Simulation summary

We ran DFT (r2SCAN) on YCu9Ga2 (I4_1/amd) and found that its mass per unit volume is 8.14 g/cc, its E_hull (compound itself excluded from the hull) is 34 meV atom⁻¹, its cohesive energy Ec is 3.91 eV per atom and its N(EF) is 0.44 per eV per atom.

We ran DFT (r2SCAN) on the (01-14) surface of SrCu2GeS4 (P3221) and found that its γ_surf is 0.60 J/m^2.

We ran r2SCAN+U on Bi2MgMnO6 (R3) and found that its net magnetization is 0.00 μB per atom.

When Fe9Ga7O24 (P1) is calculated with r2SCAN+U, the net magnetization is 0.00 μB per atom.

When BiInS (C2/m) is calculated with the Bethe-Salpeter equation for an X-ray absorption spectrum (on r2SCAN's bands), the σ_abs at the first S K-edge XAS peak (BSE) is 0.28 Mb.

We ran hybrid DFT (HSE06) on CuGeAsTe (R3m) (temperature: 300) (remark: without scattering by electrons; metallic, and in good metals electrons carry most of the heat; the lattice part leaves out scattering by electrons, so may be too high) and found that its largest principal value of the lattice thermal conductivity tensor at room temperature (HSE06, phonon BTE) is 12.88 W/m·K, its average lattice thermal conductivity without isotope scattering at room temperature from the Boltzmann transport equation using HSE06 is 12.46 W/m·K, its phonon thermal conductivity along a at room temperature from the BTE with HSE06 force constants is 12.88 W/m·K, its b-axis lattice thermal conductivity at room temperature (HSE06, phonon BTE) is 12.88 W/m·K and its κL along c at room temperature (HSE06, phonon BTE) is 10.61 W/m·K.

When SrY2O4 (Pnma) is calculated with HSE06, of the electrons alone, at long wavelengths, the n_max − n_min is 0.044 and the n is 1.916.

We ran r2SCAN with spin-orbit coupling, by independent particles and with the shift to HSE06's gap, where absorption reaches 1 per μm on BaTe3 (P-421m) (gap: HSE06, wavelength: 589, thickness: 500) (remark: by direct transitions alone, 0.25 eV above the indirect gap) and found that its optical absorption edge (taken at α = 1 μm⁻¹, SOC included) is 1.65 eV.

We ran DFT (r2SCAN) on NiRh2S4 (Fd-3m) and found that its bulk modulus B0 is 103 GPa.

When BaSr2Y2Cu2PtO10 (Cm) (temperature: 300) is calculated with Boltzmann equation in PET-OMat, on a structure that the potential relaxed and DFT didn't (remark: without scattering by spins), the κph,b (300 K, MLIP + BTE) is 1.46 W/m·K and the lattice thermal conductivity along the c axis at room temperature (BTE, MLIP) is 1.61 W/m·K.

We ran DFT (r2SCAN) on LuYGa6 (P6_3/mmc) and found that its volume per atom is 18.6 Å³/atom.

We ran r2SCAN+rVV10 on Ga7AlAs8 (F-43m) and found that its formation energy per atom is -0.46 eV per atom.